Computed values

Compound, Symmetry, System, Functional, Remark, Arrhenius activation energy of the b-axis net-transport diffusion coefficient (not the tracer one) of Ca at 300 °C [eV], "Base-10 logarithm of the net-transport diffusion coefficient of calcium along [010], as distinct from its tracer value, in cm²/s at 100 °C", "Base-10 logarithm of the net-transport diffusion coefficient of calcium along [010], as distinct from its tracer value, in cm²/s at 300 °C", "Base-10 logarithm of the net-transport diffusion coefficient of calcium along [010], as distinct from its tracer value, in cm²/s at 400 °C"
calcium monosilicide, Cmcm, 0.2 at.% Ca-rich, RPBE + transition-state theory with r²SCAN vibrations, the same calculation in r2SCAN missed its lab check on diffusion in compounds; a lower path may exist, 2.44, -39.2, -27.7, -24.3